DFT results

Meep, on r2SCAN gives A15 V$_3$Ir [Pm$\bar{3}$n] a contrast of the mask's dense lines of 92.0 % and a mask's difference in best focus between two pitches of 10.5 nm. Meep, on r2SCAN predicts that NdZnIn [P63/mmc] has a contrast of the mask's dense lines of 92.9 % and a mask's difference in best focus between two pitches of 15.9 nm. Meep, on r2SCAN gives ordered W$_{0.5}$Mo$_{0.5}$ [Cmmm] a contrast of the mask's dense lines of 90.4 % and a mask's difference in best focus between two pitches of 12.5 nm. Meep, on r2SCAN gives NiCu$_3$ [Cmmm] a contrast of the mask's dense lines of 94.3 % and a mask's difference in best focus between two pitches of 11.3 nm. Meep, on r2SCAN gives Ba$_2$GdWO$_6$ [Fm$\bar{3}$m] a contrast of the mask's dense lines of 100 % and a mask's difference in best focus between two pitches of 14.8 nm. Meep, on r2SCAN predicts that Sc$_3$Pd$_5$ [Cmcm] has a contrast of the mask's dense lines of 92.2 % and a mask's difference in best focus between two pitches of 13.5 nm. Meep, on r2SCAN+rVV10 predicts that Ga$_4$BiAs$_3$ [P$\bar{4}$3m] has a contrast of the mask's dense lines of 91.7 % and a mask's difference in best focus between two pitches of 12.0 nm. Meep, on r2SCAN gives LaIr$_2$B$_2$ [Fddd] a contrast of the mask's dense lines of 97.7 % and a mask's difference in best focus between two pitches of 5.6 nm. Meep, on r2SCAN gives TbNiSb$_2$ [P4/nmm] a contrast of the mask's dense lines of 93.2 % and a mask's difference in best focus between two pitches of 8.8 nm. Meep, on r2SCAN predicts that CaPtSn [Pnma] has a contrast of the mask's dense lines of 95.3 % and a mask's difference in best focus between two pitches of 8.4 nm. Meep, on r2SCAN gives Ca$_3$Ga$_2$Si$_2$ [Immm] a contrast of the mask's dense lines of 92.9 % and a mask's difference in best focus between two pitches of 11.1 nm. Meep, on r2SCAN predicts that LaCoNi$_4$ [Cmmm] has a contrast of the mask's dense lines of 93.0 % and a mask's difference in best focus between two pitches of 13.2 nm. Meep, on r2SCAN predicts that TcCoSi$_4$ [I4/mcm] has a contrast of the mask's dense lines of 91.9 % and a mask's difference in best focus between two pitches of 7.0 nm. Meep, on r2SCAN+rVV10 predicts that Sc$_2$MgO [P6$_3$/mmc] has a contrast of the mask's dense lines of 94.5 % and a mask's difference in best focus between two pitches of 17.3 nm. Meep, on r2SCAN+rVV10 gives Li$_5$InSn [R3m] a contrast of the mask's dense lines of 94.5 % and a mask's difference in best focus between two pitches of 19.1 nm. Meep, on r2SCAN predicts that SrMg$_2$Au [Cmcm] has a contrast of the mask's dense lines of 95.7 % and a mask's difference in best focus between two pitches of 16.0 nm. Meep, on r2SCAN gives Ti2WGa [Fm-3m] a contrast of the mask's dense lines of 93.0 % and a mask's difference in best focus between two pitches of 9.9 nm. Meep, on r2SCAN gives Zr4Zn2O [C2/m] a contrast of the mask's dense lines of 96.1 % and a mask's difference in best focus between two pitches of 6.8 nm. Meep, on r2SCAN with the gap of HSE06 predicts that Ca$_3$Cu$_2$O$_5$ [Immm] has a contrast of the mask's dense lines of 100 % and a mask's difference in best focus between two pitches of 15.6 nm. Meep, on r2SCAN predicts that LiCu [Fd$\bar{3}$m] has a contrast of the mask's dense lines of 95.8 % and a mask's difference in best focus between two pitches of 20.4 nm. Meep, on r2SCAN gives Nd$_4$OsIn [F$\bar{4}$3m] a contrast of the mask's dense lines of 92.4 % and a mask's difference in best focus between two pitches of 14.7 nm. Meep, on r2SCAN+rVV10 predicts that In$_3$Te$_2$Se$_2$ [R$\bar{3}$m] has a contrast of the mask's dense lines of 92.7 % and a mask's difference in best focus between two pitches of 10.4 nm. Meep, on r2SCAN gives La2Pd2Al [Immm] a contrast of the mask's dense lines of 93.2 % and a mask's difference in best focus between two pitches of 12.4 nm. Meep, on r2SCAN gives Fe$_5$Co$_{24}$ [I$\bar{4}$3m] a contrast of the mask's dense lines of 95.0 % and a mask's difference in best focus between two pitches of 12.3 nm.